With DFT (r2SCAN), we obtain for an In atom (neighbours O at 2.10, 2.15, 2.15, 2.18 and 2.19 Å; nearest metal Zn at 2.92 Å; 4.38 Å from the defect) at an O vacancy (charge +1; the missing O was bonded to 3 In; nearest metals In at 1.8 Å, In at 2.0 Å, In at 2.2 Å, Zn at 3.2 Å and Zn at 3.4 Å) in low-density non-crystalline InGaZnO4 (mass density 4.75 g/cm³) (remark: not checked against measurements; a learned potential made the glass; this method's Ga and In couplings were 30 to 70% too small in two measured radicals; the isotropic part lacks core polarization; this form is never the stable one in HSE06) an isotropic hyperfine constant A_iso of ¹¹⁵In of 118 MHz, a ¹¹⁵In hyperfine coupling tensor principal component (smallest in magnitude) of 117 MHz, a middle eigenvalue of the In-115 hyperfine matrix (ordered by magnitude) of 117 MHz and a ¹¹⁵In A-tensor principal value (largest by absolute value) of 120 MHz.
With LAK on r²SCAN geometries, we obtain for an In atom (neighbours O at 2.03, 2.16 and 2.25 Å; nearest metal Ga at 2.83 Å; 2.94 Å from the defect) with the most spin in its sphere at an O vacancy holding one H (charge 0; as H on metal; the missing O was bonded to 3 Ga; nearest metals Ga at 1.8 Å, Ga at 2.0 Å, Ga at 2.3 Å, In at 2.9 Å and Zn at 3.1 Å) in a-In–Ga–Zn–O with cation ratio In:Ga:Zn = 1:4:1 (remark: not checked against measurements; a learned potential made the glass; the structure isn't a minimum in HSE06; the isotropic part lacks core polarization; this form is never the stable one in HSE06) an isotropic hyperfine constant A_iso of ¹¹⁵In of 5092 MHz, a ¹¹⁵In hyperfine coupling tensor principal component (smallest in magnitude) of 5003 MHz, a middle eigenvalue of the In-115 hyperfine matrix (ordered by magnitude) of 5006 MHz and a ¹¹⁵In A-tensor principal value (largest by absolute value) of 5269 MHz.
Calculations on an In atom (neighbours O at 2.13, 2.13, 2.14, 2.23, 2.24 and 2.35 Å; nearest metal Zn at 2.98 Å; 3.66 Å from the defect) at interstitial H (charge 0; as H on metal; nearest metals Zn at 1.7 Å, Zn at 1.8 Å, In at 2.8 Å, Zn at 2.9 Å and Zn at 3.3 Å) in amorphous In-Zn oxide (In:Zn = 1:2) with LAK on r²SCAN geometries (remark: a learned potential made the glass; the structure isn't a minimum in HSE06; the isotropic part lacks core polarization; this form is never the stable one in HSE06) yield an isotropic hyperfine constant A_iso of ¹¹⁵In of -66.1 MHz, a ¹¹⁵In hyperfine coupling tensor principal component (smallest in magnitude) of -65.5 MHz, a middle eigenvalue of the In-115 hyperfine matrix (ordered by magnitude) of -66.0 MHz and a ¹¹⁵In A-tensor principal value (largest by absolute value) of -66.8 MHz.
With DFT (r2SCAN), we obtain for an In atom (neighbours O at 2.14, 2.15, 2.17, 2.17 and 2.41 Å; nearest metal Ga at 3.15 Å; 2.27 Å from the defect) at an O vacancy (charge +1; the missing O was bonded to 3 In and 1 Zn; nearest metals In at 2.1 Å, Zn at 2.2 Å, In at 2.3 Å, In at 2.5 Å and Ga at 3.3 Å) in amorphous In-Ga-Zn oxide (In:Ga:Zn = 2:1:1) (remark: not checked against measurements; a learned potential made the glass; it may ionize in a larger cell; this method's Ga and In couplings were 30 to 70% too small in two measured radicals; the isotropic part lacks core polarization; this form is never the stable one in HSE06) an isotropic hyperfine constant A_iso of ¹¹⁵In of 1284 MHz, a ¹¹⁵In hyperfine coupling tensor principal component (smallest in magnitude) of 1260 MHz, a middle eigenvalue of the In-115 hyperfine matrix (ordered by magnitude) of 1262 MHz and a ¹¹⁵In A-tensor principal value (largest by absolute value) of 1328 MHz.
With HSE06 on r²SCAN geometries, we obtain for an In atom (neighbours O at 2.10, 2.12, 2.23, 2.24 and 2.26 Å; nearest metal Ga at 3.11 Å; 1.98 Å from the defect) at an O vacancy holding one H (charge 0; as H on metal; the missing O was bonded to 1 In, 1 Ga and 2 Zn; nearest metals In at 2.0 Å, In at 2.0 Å, Zn at 2.1 Å, Ga at 2.6 Å and Zn at 3.3 Å) in amorphous In-Ga-Zn oxide (In:Ga:Zn = 1:1:2) (remark: not checked against measurements; a learned potential made the glass; it may ionize in a larger cell; this method's Ga and In couplings were 30 to 70% too small in two measured radicals; the isotropic part lacks core polarization; this form is never the stable one in HSE06) an isotropic hyperfine constant A_iso of ¹¹⁵In of 1479 MHz, a ¹¹⁵In hyperfine coupling tensor principal component (smallest in magnitude) of 1435 MHz, a middle eigenvalue of the In-115 hyperfine matrix (ordered by magnitude) of 1442 MHz and a ¹¹⁵In A-tensor principal value (largest by absolute value) of 1559 MHz.
Calculations on an In atom (neighbours O at 2.06, 2.08, 2.17, 2.19 and 2.24 Å; nearest metal In at 3.09 Å; 2.48 Å from the defect) at interstitial H (charge 0; as H on metal; nearest metals In at 2.0 Å, In at 2.2 Å, Ga at 2.3 Å, In at 2.5 Å and In at 3.3 Å) in a-In–Ga–Zn–O with cation ratio In:Ga:Zn = 4:2:3 with HSE06 on r²SCAN geometries (remark: a learned potential made the glass; this method's Ga and In couplings were 30 to 70% too small in two measured radicals; the isotropic part lacks core polarization; this form is never the stable one in HSE06) yield an isotropic hyperfine constant A_iso of ¹¹⁵In of -57.8 MHz, a ¹¹⁵In hyperfine coupling tensor principal component (smallest in magnitude) of -55.9 MHz, a middle eigenvalue of the In-115 hyperfine matrix (ordered by magnitude) of -57.8 MHz and a ¹¹⁵In A-tensor principal value (largest by absolute value) of -59.6 MHz.
With LAK on r²SCAN geometries, we obtain for an In atom (neighbours O at 2.09, 2.10, 2.10, 2.18 and 2.24 Å; nearest metal Ga at 3.06 Å; 2.33 Å from the defect) at an O vacancy (charge +1; the missing O was bonded to 3 In; nearest metals In at 1.9 Å, In at 2.1 Å, In at 2.3 Å, In at 3.4 Å and In at 3.4 Å) in amorphous In-Ga-O with In:Ga = 2:1 (remark: not checked against measurements; a learned potential made the glass; the isotropic part lacks core polarization; this form is never the stable one in HSE06) an isotropic hyperfine constant A_iso of ¹¹⁵In of 47.2 MHz, a ¹¹⁵In hyperfine coupling tensor principal component (smallest in magnitude) of 44.7 MHz, a middle eigenvalue of the In-115 hyperfine matrix (ordered by magnitude) of 46.0 MHz and a ¹¹⁵In A-tensor principal value (largest by absolute value) of 50.9 MHz.
Calculations on an In atom (neighbours O at 2.12, 2.14, 2.16 and 2.20 Å; nearest metal Zn at 2.88 Å; 2.07 Å from the defect) with the most spin in its sphere at an O vacancy (charge +1; the missing O was bonded to 1 In and 2 Zn; nearest metals Zn at 1.8 Å, In at 2.1 Å, Zn at 2.5 Å, In at 3.5 Å and In at 3.5 Å) in amorphous In-Zn-O with In:Zn = 2:1 with LAK on r²SCAN geometries (remark: not checked against measurements; a learned potential made the glass; the isotropic part lacks core polarization; this form is never the stable one in HSE06) yield an isotropic hyperfine constant A_iso of ¹¹⁵In of 2283 MHz, a ¹¹⁵In hyperfine coupling tensor principal component (smallest in magnitude) of 2186 MHz, a middle eigenvalue of the In-115 hyperfine matrix (ordered by magnitude) of 2190 MHz and a ¹¹⁵In A-tensor principal value (largest by absolute value) of 2472 MHz.
Calculations on an In atom (neighbours O at 2.10, 2.11, 2.18, 2.19 and 2.26 Å; nearest metal Ga at 3.17 Å; 5.65 Å from the defect) at an O vacancy (charge +1; the missing O was bonded to 1 In and 3 Zn; nearest metals In at 2.0 Å, Zn at 2.4 Å, Zn at 2.5 Å, Zn at 2.7 Å and Zn at 3.7 Å) in a-In–Ga–Zn–O with cation ratio In:Ga:Zn = 5:1:6 with HSE06 on r²SCAN geometries (remark: not checked against measurements; a learned potential made the glass; this method's Ga and In couplings were 30 to 70% too small in two measured radicals; the isotropic part lacks core polarization; this form is never the stable one in HSE06) yield an isotropic hyperfine constant A_iso of ¹¹⁵In of 104 MHz, a ¹¹⁵In hyperfine coupling tensor principal component (smallest in magnitude) of 100 MHz, a middle eigenvalue of the In-115 hyperfine matrix (ordered by magnitude) of 101 MHz and a ¹¹⁵In A-tensor principal value (largest by absolute value) of 111 MHz.
With LAK on r²SCAN geometries, we obtain for an In atom (neighbours O at 2.05, 2.07, 2.13, 2.26, 2.27 and 2.45 Å; nearest metal Ga at 3.07 Å; 3.56 Å from the defect) at an O vacancy holding two H (charge +1; as two H on metals; the missing O was bonded to 3 In and 1 Zn; nearest metals In at 2.0 Å, Zn at 2.1 Å, In at 2.3 Å, In at 2.5 Å and Zn at 3.6 Å) in amorphous In-Ga-Zn oxide (In:Ga:Zn = 2:1:2) (remark: a learned potential made the glass; the structure isn't a minimum in HSE06; the isotropic part lacks core polarization; this form is never the stable one in HSE06) an isotropic hyperfine constant A_iso of ¹¹⁵In of -56.8 MHz, a ¹¹⁵In hyperfine coupling tensor principal component (smallest in magnitude) of -55.9 MHz, a middle eigenvalue of the In-115 hyperfine matrix (ordered by magnitude) of -57.0 MHz and a ¹¹⁵In A-tensor principal value (largest by absolute value) of -57.7 MHz.
With LAK on r²SCAN geometries, we obtain for an In atom (neighbours O at 2.12, 2.21, 2.22, 2.23, 2.29 and 2.31 Å; nearest metal Zn at 3.06 Å; 3.09 Å from the defect) at interstitial H (charge 0; as H on metal; nearest metals Zn at 1.7 Å, In at 2.0 Å, Zn at 2.8 Å, Zn at 2.9 Å and Zn at 3.0 Å) in amorphous In-Ga-Zn oxide (In:Ga:Zn = 2:1:3) (remark: a learned potential made the glass; the structure isn't a minimum in HSE06; the isotropic part lacks core polarization; this form is never the stable one in HSE06) an isotropic hyperfine constant A_iso of ¹¹⁵In of -41.5 MHz, a ¹¹⁵In hyperfine coupling tensor principal component (smallest in magnitude) of -40.4 MHz, a middle eigenvalue of the In-115 hyperfine matrix (ordered by magnitude) of -41.0 MHz and a ¹¹⁵In A-tensor principal value (largest by absolute value) of -43.2 MHz.
With LAK on r²SCAN geometries, we obtain for an In atom (neighbours O at 2.09, 2.10, 2.16, 2.17 and 2.18 Å; H at 2.03 Å; nearest metal Zn at 2.99 Å; 2.03 Å from the defect) at an O vacancy holding two H (charge +1; as two H on metals; the missing O was bonded to 2 In and 2 Zn; nearest metals Zn at 1.8 Å, Zn at 2.4 Å, In at 2.5 Å, In at 2.6 Å and Zn at 2.7 Å) in amorphous In-Zn-O with In:Zn = 1:3 (remark: a learned potential made the glass; the structure isn't a minimum in HSE06; the isotropic part lacks core polarization; this form is never the stable one in HSE06) an isotropic hyperfine constant A_iso of ¹¹⁵In of -73.0 MHz, a ¹¹⁵In hyperfine coupling tensor principal component (smallest in magnitude) of -36.0 MHz, a middle eigenvalue of the In-115 hyperfine matrix (ordered by magnitude) of -90.0 MHz and a ¹¹⁵In A-tensor principal value (largest by absolute value) of -93.0 MHz.
With LAK on r²SCAN geometries, we obtain for an In atom (neighbours O at 2.08, 2.09, 2.18, 2.39 and 2.53 Å; nearest metal Zn at 3.24 Å; 1.98 Å from the defect) with the most spin in its sphere at an O vacancy (charge +1; the missing O was bonded to 3 In; nearest metals In at 2.0 Å, In at 2.0 Å, In at 2.2 Å, Ga at 3.5 Å and Zn at 3.7 Å) in a-In–Ga–Zn–O with cation ratio In:Ga:Zn = 3:1:2 (remark: not checked against measurements; a learned potential made the glass; the isotropic part lacks core polarization; this form is never the stable one in HSE06) an isotropic hyperfine constant A_iso of ¹¹⁵In of 1715 MHz, a ¹¹⁵In hyperfine coupling tensor principal component (smallest in magnitude) of 1657 MHz, a middle eigenvalue of the In-115 hyperfine matrix (ordered by magnitude) of 1658 MHz and a ¹¹⁵In A-tensor principal value (largest by absolute value) of 1831 MHz.
Calculations on an In atom (neighbours O at 2.07, 2.09, 2.09, 2.16 and 2.32 Å; nearest metal Ga at 3.11 Å; 2.13 Å from the defect) at an O vacancy (charge +1; the missing O was bonded to 1 In and 2 Ga; nearest metals Ga at 1.7 Å, In at 2.1 Å, Ga at 2.6 Å, Ga at 2.6 Å and Ga at 3.4 Å) in a-In–Ga–Zn–O with cation ratio In:Ga:Zn = 2:3:1 with LAK on r²SCAN geometries (remark: not checked against measurements; a learned potential made the glass; the isotropic part lacks core polarization; this form is never the stable one in HSE06) yield an isotropic hyperfine constant A_iso of ¹¹⁵In of 259 MHz, a ¹¹⁵In hyperfine coupling tensor principal component (smallest in magnitude) of 237 MHz, a middle eigenvalue of the In-115 hyperfine matrix (ordered by magnitude) of 238 MHz and a ¹¹⁵In A-tensor principal value (largest by absolute value) of 303 MHz.
With LAK on r²SCAN geometries, we obtain for an In atom (neighbours O at 2.06, 2.07, 2.10, 2.13 and 2.24 Å; nearest metal Zn at 3.20 Å; 5.04 Å from the defect) at an O vacancy (charge +1; the missing O was bonded to 2 Ga and 1 Zn; nearest metals Ga at 1.7 Å, Zn at 2.6 Å, Zn at 3.1 Å, Ga at 3.2 Å and Zn at 3.5 Å) in a-In–Ga–Zn–O with cation ratio In:Ga:Zn = 1:3:6 (remark: not checked against measurements; a learned potential made the glass; the isotropic part lacks core polarization; this form is never the stable one in HSE06) an isotropic hyperfine constant A_iso of ¹¹⁵In of 224 MHz, a ¹¹⁵In hyperfine coupling tensor principal component (smallest in magnitude) of 219 MHz, a middle eigenvalue of the In-115 hyperfine matrix (ordered by magnitude) of 219 MHz and a ¹¹⁵In A-tensor principal value (largest by absolute value) of 234 MHz.
Calculations on an In atom (neighbours O at 2.03, 2.07, 2.11 and 2.13 Å; nearest metal Ga at 3.25 Å; 2.49 Å from the defect) at an O vacancy (charge +1; the missing O was bonded to 4 In; nearest metals In at 2.2 Å, In at 2.3 Å, In at 2.5 Å, In at 2.7 Å and Ga at 3.3 Å) in a-In–Ga–Zn–O with cation ratio In:Ga:Zn = 4:1:1 with LAK on r²SCAN geometries (remark: not checked against measurements; a learned potential made the glass; it may ionize in a larger cell; the isotropic part lacks core polarization; this form is never the stable one in HSE06) yield an isotropic hyperfine constant A_iso of ¹¹⁵In of 135 MHz, a ¹¹⁵In hyperfine coupling tensor principal component (smallest in magnitude) of 132 MHz, a middle eigenvalue of the In-115 hyperfine matrix (ordered by magnitude) of 133 MHz and a ¹¹⁵In A-tensor principal value (largest by absolute value) of 139 MHz.